| crystal | symmetry | theory | result |
|---|---|---|---|
| C10H8N4S | P3_221 | r2SCAN+rVV10 | ΔE_hull 264 meV per atom; cohesive energy Ec 5.06 eV atom⁻¹; ρ 1.52 g cm⁻³ |
| GaZrSe | I4/mmm | DFT-r2SCAN | heat of formation -1.07 eV atom⁻¹ |
| C4H6O6 | P-1 | r2SCAN+rVV10 | B0 28 GPa |
| IrRh4Cr3 | I4/mmm | DFT-r2SCAN | max. atomic-sphere spin moment ms 2.84 μB |